Computed values

Si: silicon with 1 As and 1 B added, and 3 Si removed, structure f88681
functional: PBEsol
energy relative to the starting structure: -0.31 eV